Computed values

Q: What does DFT-r2SCAN give for monoclinic Sr₂PdP₂ (C2/m)?
A: The interband contribution to ε2 at 0.5 eV is 7.4, the interband contribution to ε2 at 0.75 eV is 11, the interband contribution to ε2 at 1 eV is 14, the interband contribution to ε2 at 1.25 eV is 6.2, the interband contribution to ε2 at 1.5 eV is 3.4 and the interband contribution to ε2 at 2 eV is 8.3.

Task: estimate the DFT-r2SCAN result for Ta4Nb4Mo (I4/mmm).
Answer: volume per atom 17.7 Å³ per atom

Task: estimate the DFT-r2SCAN result for monoclinic Fr₂SrNb₂O₇ (C2/m).
Answer: conduction-band effective mass along a 0.39 m0 and electron effective mass along [010] 0.44 m0

Q: What does DFT-r2SCAN give for orthorhombic La₆In₅Sb (Immm)?
A: The C11 is 81.7 GPa, the C12 is 50.5 GPa, the C13 is 19.0 GPa, the C22 is 76.1 GPa, the C23 is 44.6 GPa and the C33 is 77.0 GPa.

Task: estimate the DFT-r2SCAN result for orthorhombic TiRuRhIr (Pmmm).
Answer: avg. Bader vol. (Ti) 8.6 Å^3, avg. Bader vol. (Ru) 15.0 Å^3, avg. Bader vol. (Rh) 15.2 Å^3 and avg. Bader vol. (Ir) 17.5 Å^3

Q: What does DFT-r2SCAN give for tetragonal Mg₅Zn₄Al₄ (I4/m)?
A: The interband contribution to ε2 at 0.5 eV is 143, the interband contribution to ε2 at 0.75 eV is 83, the interband contribution to ε2 at 1 eV is 58, the interband contribution to ε2 at 1.25 eV is 49, the interband contribution to ε2 at 1.5 eV is 35 and the interband contribution to ε2 at 2 eV is 26.

Q: What does DFT-r2SCAN give for Ru2Rh9Pt (P4/mmm)?
A: The volume-normalized absorption cross section of a small nanosphere in water (400–700 nm) is 6.1 μm²/μm³ and the volume-normalized absorption cross section of a small nanosphere in water (700–1350 nm) is 1.4 μm²/μm³.

Task: estimate the r2SCAN+U result for tetragonal FeSc(AsO₄)₂ (I4̄m2).
Answer: shear modulus μ 73.0 GPa, E-modulus 191 GPa, Poisson's ratio 0.31, ρ_calc 4.69 g cm⁻³, bulk modulus −V(∂P/∂V) 161 GPa and universal elastic anisotropy (AU) 0.63